First-principles data

TaNbP2 (100) (Imm2, No. 44), 5.0-Å-thick slab / GGA-PBE (remark: doubtful: it includes the strain energy of another functional's geometry) / surface energy: 2.81 J/m2
HfNbC2 (11-20) (R-3m, No. 166), 8.0-Å-thick slab / SevenNet-0 (machine-learned potential) / surface energy: 2.90 J/m2